r2SCAN+rVV10 predicts that a W atom (bonded to O and 4 Cl, and to N of the surface) of intact adsorbed WOCl4 on bare TiN(100) (coverage 0.86 per nm²) has a d_W-O of 1.79 angstrom, a W-Cl bond length (min) of 2.35 angstrom, a longest W–Cl bond of 2.56 angstrom, an adsorbate–substrate bond distance d(W–N) of 2.14 angstrom and a perpendicular height above the outermost heavy atom of the adsorbate-free substrate of 2.2 angstrom.